According to r²SCAN+rVV10, Cs3Tl3CdCl8 [R-3m, rhombohedral] has a band center ε_4d − E_VBM of occupied Cd states of -6.80 eV, a number of 3p electrons per chlorine atom in filled states of 5.6 and a band center ε_3p − E_VBM of occupied Cl states of -1.51 eV.
At the HSE06 level, CrVCl4 [C2/c, monoclinic] shows a calculated smallest valence-to-conduction band separation at the same k-point of 3.20 eV.
According to r²SCAN+rVV10 shifted to the HSE06 gap, CsRbKH3 [P21/m, monoclinic] has a RI (long-wavelength limit) of 1.65, an optical permittivity ε_opt of 2.71, an index of refraction at 589 nm of 1.70, a long-wavelength birefringence of 0.015, a birefringence at a wavelength of 589 nm of 0.018 and an Abbe number of 17.
According to r²SCAN, Sr3Tl2Pb [Cmmm, orthorhombic] has a DOS at the Fermi level (SOC included) of 0.46 per eV per atom.